{"compound": "Al3 Cu1 P2 Te2", "space_group": "P4̄m2", "method": "MACE-MPA-0 (machine-learned potential)", "remark": "without LO-TO splitting", "top zone-centre optical mode [cm⁻¹]": 378}
{"compound": "C2 Cl4 N3 P1", "space_group": "Cmcm", "method": "PET-MAD-S 1.6+D3(BJ) (machine-learned potential)", "remark": "without LO-TO splitting", "top zone-centre optical mode [cm⁻¹]": 1515}
{"compound": "ordered ScSi₁.₅Ge₀.₅", "space_group": "Pm", "method": "PET-OMat-S (machine-learned potential)", "remark": "without LO-TO splitting", "top zone-centre optical mode [cm⁻¹]": 415}
{"compound": "As6 Cd4 N1 P1 Sn4", "space_group": "P1", "method": "SevenNet-0+D3(BJ) (machine-learned potential)", "remark": "without LO-TO splitting", "top zone-centre optical mode [cm⁻¹]": 376}
{"compound": "Cr1 N4 V2 W1", "space_group": "Cmmm", "method": "MACE-MPA-0 (machine-learned potential)", "remark": "without LO-TO splitting", "top zone-centre optical mode [cm⁻¹]": 560}
{"compound": "As1 Cu1 N1 P1", "space_group": "I2₁2₁2₁", "method": "PET-OMat-S (machine-learned potential)", "remark": "without LO-TO splitting", "top zone-centre optical mode [cm⁻¹]": 878}
{"compound": "4H-Ge", "method": "GFN1-xTB (tight binding)", "remark": "without LO-TO splitting", "top zone-centre optical mode [cm⁻¹]": 231, "expt.": "Ge (diamond, Fd-3m): highest zone-centre phonon 300.7 cm⁻¹ (single crystal, 298 K, Raman scattering)"}
{"compound": "Ta7 W5", "space_group": "Cmmm", "method": "EAM (force field)", "remark": "without LO-TO splitting", "top zone-centre optical mode [cm⁻¹]": 199}